DFT results

At the r2SCAN+rVV10 level, AuScTe2 (P21/c) shows an electric field gradient Vzz at Au of 20.9 ×10²¹ V/m², an EFG asymmetry (Au) of 0.57, an Au quadrupolar coupling constant CQ (absolute value) of 277 MHz and a highest-frequency Au NQR line of 146 MHz.